Calculated properties

Calculations on Ti2AgAl3 (space group #194) with PET-OMat-S (machine-learned potential) yield an elastic stiffness constant C44 of 57.72 GPa, a ν (Hill average) of 0.251, a longitudinal wave velocity of the polycrystalline aggregate of 6.501 km/s, a transverse sound velocity v_t of the polycrystalline aggregate of 3.750 km/s and a Θ_D (elastic) of 487.4 K. With PET-OMat-S (machine-learned potential), we obtain for Co3In2 (space group #164) an elastic stiffness constant C44 of 51.14 GPa, a ν (Hill average) of 0.392, a longitudinal wave velocity of the polycrystalline aggregate of 4.002 km/s, a transverse sound velocity v_t of the polycrystalline aggregate of 1.688 km/s and a Θ_D (elastic) of 224.9 K. With SevenNet-0+D3(BJ) (machine-learned potential), we obtain for SiP2O6F2 (space group #147) an elastic stiffness constant C44 of 19.08 GPa and a ν (Hill average) of 0.073. Calculations on Nb2Ni3Si4 (space group #164) with MACE-MPA-0 (machine-learned potential) yield an elastic stiffness constant C44 of 38.78 GPa, a ν (Hill average) of 0.375, a longitudinal wave velocity of the polycrystalline aggregate of 6.190 km/s, a transverse sound velocity v_t of the polycrystalline aggregate of 2.767 km/s and a Θ_D (elastic) of 380.4 K. Calculations on Ta3Mo5 (space group #123) with PET-OMAD-S (machine-learned potential) yield an elastic stiffness constant C44 of 67.51 GPa, a ν (Hill average) of 0.343, a longitudinal wave velocity of the polycrystalline aggregate of 5.058 km/s, a transverse sound velocity v_t of the polycrystalline aggregate of 2.470 km/s and a Θ_D (elastic) of 327.2 K. With SevenNet-0 (machine-learned potential), we obtain for Hf3Co2Ag3 (space group #189) an elastic stiffness constant C44 of 38.11 GPa, a ν (Hill average) of 0.387, a longitudinal wave velocity of the polycrystalline aggregate of 3.598 km/s, a transverse sound velocity v_t of the polycrystalline aggregate of 1.547 km/s and a Θ_D (elastic) of 200.3 K. With SevenNet-0 (machine-learned potential), we obtain for LiAuCl2 (space group #166) an elastic stiffness constant C44 of 2.05 GPa, a ν (Hill average) of 0.379, a longitudinal wave velocity of the polycrystalline aggregate of 2.221 km/s, a transverse sound velocity v_t of the polycrystalline aggregate of 0.980 km/s and a Θ_D (elastic) of 112.7 K. Calculations on BaGeV2O8 (space group #164) with CHGNet 0.3.0 (machine-learned potential) yield an elastic stiffness constant C44 of 15.93 GPa, a ν (Hill average) of 0.330, a longitudinal wave velocity of the polycrystalline aggregate of 4.885 km/s, a transverse sound velocity v_t of the polycrystalline aggregate of 2.463 km/s and a Θ_D (elastic) of 326.1 K. Calculations on Ba2CaRu3O9 (space group R-3m) with SevenNet-l3i5 (machine-learned potential) yield an elastic stiffness constant C44 of 3.92 GPa and a ν (Hill average) of 0.426. With MACE-MPA-0+D3(BJ) (machine-learned potential), we obtain for Sr2HfO4 (space group #139) (at 15 GPa) an elastic stiffness constant C44 of 61.64 GPa, a ν (Hill average) of 0.310, a longitudinal wave velocity of the polycrystalline aggregate of 6.615 km/s, a transverse sound velocity v_t of the polycrystalline aggregate of 3.472 km/s and a Θ_D (elastic) of 481.1 K. Calculations on Ti5WRe4 (space group #123) (at 4 GPa) with MACE-MPA-0 (machine-learned potential) yield an elastic stiffness constant C44 of 66.19 GPa, a ν (Hill average) of 0.377, a longitudinal wave velocity of the polycrystalline aggregate of 5.163 km/s, a transverse sound velocity v_t of the polycrystalline aggregate of 2.293 km/s and a Θ_D (elastic) of 312.4 K. With MACE-MPA-0 (machine-learned potential), we obtain for LaHfSbO6 (space group #149) an elastic stiffness constant C44 of 52.45 GPa, a ν (Hill average) of 0.304, a longitudinal wave velocity of the polycrystalline aggregate of 5.372 km/s, a transverse sound velocity v_t of the polycrystalline aggregate of 2.848 km/s and a Θ_D (elastic) of 387.1 K. With PET-OMat-S (machine-learned potential), we obtain for Mn2Fe3Rh2Ni3 (space group #123) an elastic stiffness constant C44 of 127.1 GPa, a ν (Hill average) of 0.153, a longitudinal wave velocity of the polycrystalline aggregate of 4.814 km/s, a transverse sound velocity v_t of the polycrystalline aggregate of 3.081 km/s and a Θ_D (elastic) of 440.7 K. With PET-MAD-S 1.6 (machine-learned potential), we obtain for LiNbTe2 (space group P63/mmc) an elastic stiffness constant C44 of 33.54 GPa, a ν (Hill average) of 0.222, a longitudinal wave velocity of the polycrystalline aggregate of 3.907 km/s, a transverse sound velocity v_t of the polycrystalline aggregate of 2.337 km/s and a Θ_D (elastic) of 271.1 K. Calculations on Zr2IrCo (space group #123) with PET-OMat-S (machine-learned potential) yield an elastic stiffness constant C44 of 53.62 GPa, a ν (Hill average) of 0.390, a longitudinal wave velocity of the polycrystalline aggregate of 4.616 km/s, a transverse sound velocity v_t of the polycrystalline aggregate of 1.957 km/s and a Θ_D (elastic) of 254.7 K. With PET-OMAD-S (machine-learned potential), we obtain for Sr2CdAg4Ga3 (space group P-4m2) an elastic stiffness constant C44 of 23.08 GPa, a ν (Hill average) of 0.370, a longitudinal wave velocity of the polycrystalline aggregate of 3.370 km/s, a transverse sound velocity v_t of the polycrystalline aggregate of 1.531 km/s and a Θ_D (elastic) of 183.8 K. Calculations on Rh3Zn2 (space group #166) with MACE-MPA-0 (machine-learned potential) yield an elastic stiffness constant C44 of 37.94 GPa, a ν (Hill average) of 0.317, a longitudinal wave velocity of the polycrystalline aggregate of 4.508 km/s, a transverse sound velocity v_t of the polycrystalline aggregate of 2.333 km/s and a Θ_D (elastic) of 321.9 K. With DFT-r2SCAN, we obtain for LaAu4Al3 (space group P4/mmm) (on the lattice of LaAu4Ga3) an elastic stiffness constant C44 of 23.24 GPa, a ν (Hill average) of 0.378, a longitudinal wave velocity of the polycrystalline aggregate of 3.607 km/s, a transverse sound velocity v_t of the polycrystalline aggregate of 1.599 km/s and a Θ_D (elastic) of 197.6 K. With PET-MAD-S 1.6 (machine-learned potential), we obtain for ScHfRuIn (space group #99) (remark: doubtful: it relaxed to a cell whose proportions differ from the given one's by over 8%) an elastic stiffness constant C44 of 47.37 GPa, a ν (Hill average) of 0.259, a longitudinal wave velocity of the polycrystalline aggregate of 4.199 km/s, a transverse sound velocity v_t of the polycrystalline aggregate of 2.395 km/s and a Θ_D (elastic) of 292.7 K. With SevenNet-l3i5 (machine-learned potential), we obtain for Sn7Ge7Si2 (space group P3m1) an elastic stiffness constant C44 of 16.28 GPa, a ν (Hill average) of 0.343, a hardness (Vickers, empirical estimate) of 2.770 GPa, a longitudinal wave velocity of the polycrystalline aggregate of 3.870 km/s, a transverse sound velocity v_t of the polycrystalline aggregate of 1.894 km/s and a Θ_D (elastic) of 207.8 K. With SevenNet-0 (machine-learned potential), we obtain for CsLi2I3 (space group #115) an elastic stiffness constant C44 of 6.70 GPa, a ν (Hill average) of 0.282, a longitudinal wave velocity of the polycrystalline aggregate of 2.254 km/s, a transverse sound velocity v_t of the polycrystalline aggregate of 1.242 km/s and a Θ_D (elastic) of 121.2 K. Calculations on Mg2La2Sb2P (space group I4/mmm) with MACE-MPA-0 (machine-learned potential) yield an elastic stiffness constant C44 of 22.78 GPa, a ν (Hill average) of 0.244, a longitudinal wave velocity of the polycrystalline aggregate of 4.337 km/s, a transverse sound velocity v_t of the polycrystalline aggregate of 2.525 km/s and a Θ_D (elastic) of 274.8 K. Calculations on Ca4CdSn2 (space group #166) with PET-OMat-S (machine-learned potential) yield an elastic stiffness constant C44 of 22.10 GPa, a ν (Hill average) of 0.214, a longitudinal wave velocity of the polycrystalline aggregate of 4.048 km/s, a transverse sound velocity v_t of the polycrystalline aggregate of 2.440 km/s and a Θ_D (elastic) of 253.5 K. Calculations on Al5P4Sb (space group #160) with PET-OMat-S (machine-learned potential) yield an elastic stiffness constant C44 of 36.59 GPa, a ν (Hill average) of 0.267, a hardness (Vickers, empirical estimate) of 6.023 GPa, a longitudinal wave velocity of the polycrystalline aggregate of 6.672 km/s, a transverse sound velocity v_t of the polycrystalline aggregate of 3.765 km/s and a Θ_D (elastic) of 441.9 K. With MACE-MPA-0 (machine-learned potential), we obtain for NbCu2 (space group I4/mmm) an elastic stiffness constant C44 of 94.87 GPa, a ν (Hill average) of 0.347, a longitudinal wave velocity of the polycrystalline aggregate of 4.875 km/s, a transverse sound velocity v_t of the polycrystalline aggregate of 2.361 km/s and a Θ_D (elastic) of 326.9 K. With PET-OMAD-S (machine-learned potential), we obtain for Cd3Zn2Se5 (space group #119) an elastic stiffness constant C44 of 27.32 GPa, a ν (Hill average) of 0.340, a longitudinal wave velocity of the polycrystalline aggregate of 3.817 km/s, a transverse sound velocity v_t of the polycrystalline aggregate of 1.880 km/s and a Θ_D (elastic) of 212.9 K. With DFT-r2SCAN, we obtain for TaWNiAl (space group #216) an elastic stiffness constant C44 of 71.88 GPa, a ν (Hill average) of 0.349, a longitudinal wave velocity of the polycrystalline aggregate of 4.812 km/s, a transverse sound velocity v_t of the polycrystalline aggregate of 2.319 km/s and a Θ_D (elastic) of 315.4 K. With DFT-PBEsol, we obtain for V2Mn3CoSn2 (space group R3m) an elastic stiffness constant C44 of 95.35 GPa, a ν (Hill average) of 0.307, a longitudinal wave velocity of the polycrystalline aggregate of 6.211 km/s, a transverse sound velocity v_t of the polycrystalline aggregate of 3.279 km/s and a Θ_D (elastic) of 464.7 K. With SevenNet-l3i5 (machine-learned potential), we obtain for Li3AcSb2 (space group #164) (on the lattice of Li3AcBi2) an elastic stiffness constant C44 of 14.50 GPa, a ν (Hill average) of 0.297, a longitudinal wave velocity of the polycrystalline aggregate of 3.009 km/s, a transverse sound velocity v_t of the polycrystalline aggregate of 1.617 km/s and a Θ_D (elastic) of 180.2 K. With SevenNet-l3i5 (machine-learned potential), we obtain for Sr3In4O9 (space group #155) an elastic stiffness constant C44 of 22.18 GPa, a ν (Hill average) of 0.344, a longitudinal wave velocity of the polycrystalline aggregate of 5.269 km/s, a transverse sound velocity v_t of the polycrystalline aggregate of 2.567 km/s and a Θ_D (elastic) of 346.4 K. With MACE-MPA-0 (machine-learned potential), we obtain for TaNb2Co8Al (space group #160) an elastic stiffness constant C44 of 64.70 GPa, a ν (Hill average) of 0.356, a longitudinal wave velocity of the polycrystalline aggregate of 5.732 km/s, a transverse sound velocity v_t of the polycrystalline aggregate of 2.712 km/s and a Θ_D (elastic) of 391.5 K. With MACE-MPA-0 (machine-learned potential), we obtain for CdYPd5AsP (space group #99) an elastic stiffness constant C44 of 35.04 GPa, a ν (Hill average) of 0.373, a longitudinal wave velocity of the polycrystalline aggregate of 4.136 km/s, a transverse sound velocity v_t of the polycrystalline aggregate of 1.863 km/s and a Θ_D (elastic) of 243.4 K.